Task: estimate the r²SCAN+U result for monoclinic lanthanum cobalt chromium oxide (La2CoCrO6) (space group P21/c).
Answer: 44 component of the elastic stiffness tensor in Voigt notation 85.9 GPa, 55 component of the elastic stiffness tensor in Voigt notation 99.5 GPa, 66 component of the elastic stiffness tensor in Voigt notation 102 GPa, 15 component of the elastic stiffness tensor in Voigt notation 0.2 GPa, 25 component of the elastic stiffness tensor in Voigt notation 4.0 GPa and 35 component of the elastic stiffness tensor in Voigt notation -4.0 GPa

Task: estimate the r2SCAN result for Sr3In4Ga2 (space group C2/m).
Answer: 46 component of the elastic stiffness tensor in Voigt notation -5.0 GPa

Q: What does r²SCAN+rVV10 give for triclinic C10H5FN2 (space group P-1)?
A: The 24 component of the elastic stiffness tensor in Voigt notation is -0.1 GPa, the 25 component of the elastic stiffness tensor in Voigt notation is 0.2 GPa, the 26 component of the elastic stiffness tensor in Voigt notation is 0.0 GPa, the 34 component of the elastic stiffness tensor in Voigt notation is 9.0 GPa, the 35 component of the elastic stiffness tensor in Voigt notation is -0.1 GPa and the 36 component of the elastic stiffness tensor in Voigt notation is 1.8 GPa.

Task: estimate the r2SCAN result for hexagonal intermetallic YPt3Ga2 (space group P63/mmc).
Answer: 11 component of the elastic stiffness tensor in Voigt notation 263 GPa, 12 component of the elastic stiffness tensor in Voigt notation 145 GPa, 13 component of the elastic stiffness tensor in Voigt notation 102 GPa, 33 component of the elastic stiffness tensor in Voigt notation 192 GPa and 44 component of the elastic stiffness tensor in Voigt notation 59.9 GPa

Task: estimate the r2SCAN result for Y5Sc (space group Cm).
Answer: 11 component of the elastic stiffness tensor in Voigt notation 79.3 GPa, 12 component of the elastic stiffness tensor in Voigt notation 20.6 GPa, 13 component of the elastic stiffness tensor in Voigt notation 21.9 GPa, 22 component of the elastic stiffness tensor in Voigt notation 83.7 GPa, 23 component of the elastic stiffness tensor in Voigt notation 27.9 GPa and 33 component of the elastic stiffness tensor in Voigt notation 80.3 GPa

Q: What does r2SCAN give for monoclinic intermetallic InGa (space group P21/m)?
A: The 44 component of the elastic stiffness tensor in Voigt notation is 5.2 GPa, the 55 component of the elastic stiffness tensor in Voigt notation is 23.2 GPa, the 66 component of the elastic stiffness tensor in Voigt notation is 19.8 GPa, the 15 component of the elastic stiffness tensor in Voigt notation is -3.5 GPa, the 25 component of the elastic stiffness tensor in Voigt notation is 2.5 GPa and the 35 component of the elastic stiffness tensor in Voigt notation is 3.1 GPa.

Q: What does r2SCAN give for tetragonal intermetallic Mg2RhBi (space group P4/mmm)?
A: The 11 component of the elastic stiffness tensor in Voigt notation is 145 GPa, the 12 component of the elastic stiffness tensor in Voigt notation is 42.5 GPa, the 13 component of the elastic stiffness tensor in Voigt notation is 50.7 GPa, the 33 component of the elastic stiffness tensor in Voigt notation is 53.7 GPa, the 44 component of the elastic stiffness tensor in Voigt notation is 7.9 GPa and the 66 component of the elastic stiffness tensor in Voigt notation is 29.5 GPa.

Task: estimate the r2SCAN result for trigonal intermetallic SrCaAu2Ga2 (space group P-3m1).
Answer: 11 component of the elastic stiffness tensor in Voigt notation 127 GPa, 12 component of the elastic stiffness tensor in Voigt notation 55.6 GPa, 13 component of the elastic stiffness tensor in Voigt notation 41.2 GPa, 33 component of the elastic stiffness tensor in Voigt notation 59.1 GPa, 44 component of the elastic stiffness tensor in Voigt notation 26.6 GPa and 14 component of the elastic stiffness tensor in Voigt notation 1.5 GPa

Task: estimate the r2SCAN result for tetragonal calcium iridium gallium phosphide (CaIr2GaP) (space group P4/nmm).
Answer: 11 component of the elastic stiffness tensor in Voigt notation 209 GPa, 12 component of the elastic stiffness tensor in Voigt notation 147 GPa, 13 component of the elastic stiffness tensor in Voigt notation 129 GPa, 33 component of the elastic stiffness tensor in Voigt notation 257 GPa, 44 component of the elastic stiffness tensor in Voigt notation 62.5 GPa and 66 component of the elastic stiffness tensor in Voigt notation 91.2 GPa

Task: estimate the r2SCAN result for orthorhombic intermetallic Zn5Ga (space group Amm2).
Answer: 55 component of the elastic stiffness tensor in Voigt notation 14.6 GPa and 66 component of the elastic stiffness tensor in Voigt notation 9.2 GPa

Task: estimate the r²SCAN+rVV10 result for ZnPSeS2 (space group C2/m).
Answer: 11 component of the elastic stiffness tensor in Voigt notation 114 GPa, 12 component of the elastic stiffness tensor in Voigt notation 33.8 GPa, 13 component of the elastic stiffness tensor in Voigt notation 6.8 GPa, 22 component of the elastic stiffness tensor in Voigt notation 130 GPa, 23 component of the elastic stiffness tensor in Voigt notation 4.5 GPa and 33 component of the elastic stiffness tensor in Voigt notation 33.6 GPa

Q: What does r2SCAN give for monoclinic CoAsTe (space group P21/c)?
A: The 11 component of the elastic stiffness tensor in Voigt notation is 226 GPa, the 12 component of the elastic stiffness tensor in Voigt notation is 47.0 GPa, the 13 component of the elastic stiffness tensor in Voigt notation is 50.6 GPa, the 22 component of the elastic stiffness tensor in Voigt notation is 267 GPa, the 23 component of the elastic stiffness tensor in Voigt notation is 43.5 GPa and the 33 component of the elastic stiffness tensor in Voigt notation is 238 GPa.

Task: estimate the r2SCAN result for La10S19 (space group P42/n).
Answer: 16 component of the elastic stiffness tensor in Voigt notation -3.4 GPa

Q: What does r2SCAN give for tetragonal intermetallic ScMg3Ni4 (space group P4/mmm)?
A: The 11 component of the elastic stiffness tensor in Voigt notation is 132 GPa, the 12 component of the elastic stiffness tensor in Voigt notation is 92.0 GPa, the 13 component of the elastic stiffness tensor in Voigt notation is 73.5 GPa, the 33 component of the elastic stiffness tensor in Voigt notation is 137 GPa, the 44 component of the elastic stiffness tensor in Voigt notation is 61.6 GPa and the 66 component of the elastic stiffness tensor in Voigt notation is 78.8 GPa.

Task: estimate the r2SCAN result for A15 IrMo3.
Answer: 11 component of the elastic stiffness tensor in Voigt notation 538 GPa, 12 component of the elastic stiffness tensor in Voigt notation 180 GPa and 44 component of the elastic stiffness tensor in Voigt notation 88.7 GPa

Q: What does r2SCAN give for monoclinic lithium niobium oxide (LiNbO3) (space group C2/m) (remark: elastically unstable)?
A: The 46 component of the elastic stiffness tensor in Voigt notation is -24.4 GPa.

Task: estimate the r2SCAN result for orthorhombic AlAsO4 (space group Cmmm).
Answer: 11 component of the elastic stiffness tensor in Voigt notation 666 GPa, 12 component of the elastic stiffness tensor in Voigt notation 16.6 GPa, 13 component of the elastic stiffness tensor in Voigt notation 150 GPa, 22 component of the elastic stiffness tensor in Voigt notation 365 GPa, 23 component of the elastic stiffness tensor in Voigt notation 147 GPa and 33 component of the elastic stiffness tensor in Voigt notation 569 GPa

Q: What does r2SCAN give for monoclinic intermetallic MnPt5 (space group C2/m)?
A: The 44 component of the elastic stiffness tensor in Voigt notation is 58.6 GPa, the 55 component of the elastic stiffness tensor in Voigt notation is 84.9 GPa, the 66 component of the elastic stiffness tensor in Voigt notation is 88.8 GPa, the 15 component of the elastic stiffness tensor in Voigt notation is -4.1 GPa, the 25 component of the elastic stiffness tensor in Voigt notation is 5.0 GPa and the 35 component of the elastic stiffness tensor in Voigt notation is -4.9 GPa.

Task: estimate the r2SCAN result for B19 CdMg.
Answer: 44 component of the elastic stiffness tensor in Voigt notation 24.2 GPa, 55 component of the elastic stiffness tensor in Voigt notation 29.7 GPa and 66 component of the elastic stiffness tensor in Voigt notation 31.1 GPa

Q: What does r2SCAN give for monoclinic gallium fluoride (GaF2) (space group C2/c)?
A: The 44 component of the elastic stiffness tensor in Voigt notation is 47.2 GPa, the 55 component of the elastic stiffness tensor in Voigt notation is 24.6 GPa, the 66 component of the elastic stiffness tensor in Voigt notation is 26.5 GPa, the 15 component of the elastic stiffness tensor in Voigt notation is 8.6 GPa, the 25 component of the elastic stiffness tensor in Voigt notation is -1.5 GPa and the 35 component of the elastic stiffness tensor in Voigt notation is -12.8 GPa.

Q: What does r2SCAN give for Rh4SiSb3 (space group Pm)?
A: The 44 component of the elastic stiffness tensor in Voigt notation is 79.5 GPa, the 55 component of the elastic stiffness tensor in Voigt notation is 82.5 GPa, the 66 component of the elastic stiffness tensor in Voigt notation is 89.6 GPa, the 15 component of the elastic stiffness tensor in Voigt notation is 12.4 GPa, the 25 component of the elastic stiffness tensor in Voigt notation is 2.0 GPa and the 35 component of the elastic stiffness tensor in Voigt notation is -0.8 GPa.

Task: estimate the r2SCAN result for tetragonal barium indium aluminum germanide (Ba2InAl4Ge3) (space group P-4m2).
Answer: 11 component of the elastic stiffness tensor in Voigt notation 71.2 GPa, 12 component of the elastic stiffness tensor in Voigt notation 53.6 GPa, 13 component of the elastic stiffness tensor in Voigt notation 34.5 GPa, 33 component of the elastic stiffness tensor in Voigt notation 92.2 GPa, 44 component of the elastic stiffness tensor in Voigt notation 32.8 GPa and 66 component of the elastic stiffness tensor in Voigt notation 25.7 GPa

Task: estimate the r2SCAN result for orthorhombic intermetallic Zr6SnBi (space group Amm2).
Answer: 11 component of the elastic stiffness tensor in Voigt notation 191 GPa, 12 component of the elastic stiffness tensor in Voigt notation 79.3 GPa, 13 component of the elastic stiffness tensor in Voigt notation 59.4 GPa, 22 component of the elastic stiffness tensor in Voigt notation 138 GPa, 23 component of the elastic stiffness tensor in Voigt notation 74.6 GPa and 33 component of the elastic stiffness tensor in Voigt notation 184 GPa

Task: estimate the r2SCAN result for monoclinic intermetallic WRuPt4 (space group C2/m).
Answer: 11 component of the elastic stiffness tensor in Voigt notation 510 GPa, 12 component of the elastic stiffness tensor in Voigt notation 198 GPa, 13 component of the elastic stiffness tensor in Voigt notation 197 GPa, 22 component of the elastic stiffness tensor in Voigt notation 487 GPa, 23 component of the elastic stiffness tensor in Voigt notation 179 GPa and 33 component of the elastic stiffness tensor in Voigt notation 524 GPa

Q: What does r²SCAN+rVV10 give for tetragonal barium gold antimonide (Ba8AuSb5) (space group I-4)?
A: The 11 component of the elastic stiffness tensor in Voigt notation is 61.4 GPa, the 12 component of the elastic stiffness tensor in Voigt notation is 13.0 GPa, the 13 component of the elastic stiffness tensor in Voigt notation is 13.4 GPa, the 33 component of the elastic stiffness tensor in Voigt notation is 58.1 GPa, the 44 component of the elastic stiffness tensor in Voigt notation is 13.3 GPa and the 66 component of the elastic stiffness tensor in Voigt notation is 14.6 GPa.

Q: What does r²SCAN+rVV10 give for orthorhombic Sr2OTe (space group Cmcm)?
A: The 44 component of the elastic stiffness tensor in Voigt notation is 11.7 GPa, the 55 component of the elastic stiffness tensor in Voigt notation is 27.2 GPa and the 66 component of the elastic stiffness tensor in Voigt notation is 35.8 GPa.

Q: What does r2SCAN give for hexagonal intermetallic RhPdSn (space group P63/mmc)?
A: The 11 component of the elastic stiffness tensor in Voigt notation is 258 GPa, the 12 component of the elastic stiffness tensor in Voigt notation is 199 GPa, the 13 component of the elastic stiffness tensor in Voigt notation is 102 GPa, the 33 component of the elastic stiffness tensor in Voigt notation is 270 GPa and the 44 component of the elastic stiffness tensor in Voigt notation is 19.6 GPa.

Task: estimate the r2SCAN result for SrY2Ag (space group P4mm).
Answer: 11 component of the elastic stiffness tensor in Voigt notation 68.9 GPa, 12 component of the elastic stiffness tensor in Voigt notation 11.3 GPa, 13 component of the elastic stiffness tensor in Voigt notation 23.4 GPa, 33 component of the elastic stiffness tensor in Voigt notation 61.8 GPa, 44 component of the elastic stiffness tensor in Voigt notation 18.7 GPa and 66 component of the elastic stiffness tensor in Voigt notation 17.6 GPa

Q: What does r2SCAN give for tetragonal barium magnesium aluminum germanide (Ba2MgAl3Ge4) (space group P-4m2)?
A: The 11 component of the elastic stiffness tensor in Voigt notation is 82.1 GPa, the 12 component of the elastic stiffness tensor in Voigt notation is 58.8 GPa, the 13 component of the elastic stiffness tensor in Voigt notation is 28.8 GPa, the 33 component of the elastic stiffness tensor in Voigt notation is 101 GPa, the 44 component of the elastic stiffness tensor in Voigt notation is 43.8 GPa and the 66 component of the elastic stiffness tensor in Voigt notation is 23.2 GPa.

Task: estimate the r²SCAN+rVV10 result for C4H4BrN2NaO3 (space group C2/c).
Answer: 46 component of the elastic stiffness tensor in Voigt notation -0.6 GPa

Task: estimate the r2SCAN result for hexagonal intermetallic ScZnGa (space group P-6m2).
Answer: 11 component of the elastic stiffness tensor in Voigt notation 207 GPa, 12 component of the elastic stiffness tensor in Voigt notation 48.3 GPa, 13 component of the elastic stiffness tensor in Voigt notation 52.0 GPa, 33 component of the elastic stiffness tensor in Voigt notation 123 GPa and 44 component of the elastic stiffness tensor in Voigt notation 72.8 GPa

Task: estimate the r2SCAN result for hexagonal platinum indium boride (Pt6In5B2) (space group P-62m).
Answer: 11 component of the elastic stiffness tensor in Voigt notation 219 GPa, 12 component of the elastic stiffness tensor in Voigt notation 102 GPa, 13 component of the elastic stiffness tensor in Voigt notation 94.7 GPa, 33 component of the elastic stiffness tensor in Voigt notation 320 GPa and 44 component of the elastic stiffness tensor in Voigt notation 43.1 GPa